At the r²SCAN+rVV10 level, a neutral Sc atom on Ga's site in clean Ga-adatom GaN(0001̄)-(2×2) surface (periodic surface cell, 1.05 nm²) (remark: this method missed its lab check) shows a ΔE_seg from atomic layer 6 (top layer = 1) to a substitutional adatom site, negative if favourable of -1.67 eV, an E_seg(6→2), negative = favourable of -1.34 eV and an energy of the atom in the fourth layer relative to the sixth layer of -0.05 eV.